Calculations on InGa2P2As [P3m1] with PET-OMAD-S (machine-learned potential) yield a formation energy of -0.28 eV per atom.
Calculations on the (100) surface of InBi [P4/nmm] (9.9 Å film) with WC yield a computed band gap of 0.00 eV.
Calculations on the neutral Al vacancy (V_Al) (site 2 of 3) in Al₃PAs₂ [Cc] (36-atom cell, from the pure elements) with PBE+D3(BJ) (remark: doubtful: it includes the strain energy of another functional's geometry) yield a formation energy of 4.40 eV.
Calculations on a CoRu(001) slab [P2/m] (19.1 Å film) with DFT-PBE yield an avg. NN distance rNN of 2.526 Å, a z_max − z_min of the slab's atomic positions of 16.94 Å and a shortest interatomic distance of 2.483 Å.
Calculations on the (100) surface of Hf3Ge2 [P4/mbm] (10.8 Å film) with DFT-r2SCAN yield a DOS within ~0.2 eV of EF of 0.756 states/eV per atom.
Calculations on a FeMn(110) slab [P4/mmm] (3.4 Å film) with DFT-PBEsol (remark: doubtful) yield an avg. NN distance rNN of 2.232 Å, a z_max − z_min of the slab's atomic positions of 1.496 Å and a shortest interatomic distance of 2.214 Å.
With DFT-PBE, we obtain for the neutral B interstitial (Bᵢ) in δ-MoN [P6₃mc] (32-atom cell) a DOS within ~0.4 eV of EF of 0.424 states/eV per atom.
With SevenNet-l3i5 (machine-learned potential), we obtain for BiSc₂LaO₆ [R3] an incompressibility of 114 GPa.
With HSE06@PBE, we obtain for a β-Ge₃N₄(0001) slab [P6₃/m] (6.2 Å film) a computed band gap of 2.40 eV.
Calculations on an α-V₂CuO₆(100) slab (10.0 Å film) with r²SCAN+D3(BJ) (remark: doubtful: it includes the strain energy of another functional's geometry) yield a specific surface energy of 0.83 J/m².
Calculations on a MoW₂Ta(001) slab [C2/c] (4.5 Å film) with DFT-PBEsol yield a work function of 4.65 eV.
Calculations on a 2D sheet of GaInSe₂ [R3m] (1 layer) with HSE06@PBE (remark: doubtful) yield an E_vac − E_CBM of 4.15 eV.
Calculations on a 2D sheet of Si₂Ge₂H (with F for the outermost H) with HSE06@PBE yield an E_vac − E_CBM of 6.10 eV.
With DFT-PBEsol, we obtain for AlScO₃ [C2/m] (remark: doubtful: it includes the strain energy of another functional's geometry) a formation energy of -3.30 eV per atom.
In the lab, Al (Fm-3m) shows a mean surface energy of 0.98 J/m² (crystal-vapor). With EAM (force field), we obtain for a dhcp Al(0001) slab (11.8 Å film) a specific surface energy of 0.86 J/m².
With DFT-PBE, we obtain for Ge replacing Al (Ge_Al) (next to 1 Cu and 3 Ru) in Al₄CuRu [R3̄m] (1 in 16) (remark: doubtful: the average over energy may be far from the value at the Fermi level itself, and can even change the other way) a DOS within ~0.4 eV of EF of 0.377 states/eV per atom.